DFT results

Q: What does DFT (PBE) give for a (10-10) surface slab of Fe1 Si1 (≈7 Å thick, Si → Pb substitution at the outermost Si sites)?
A: The theoretical band gap is 0.00 eV.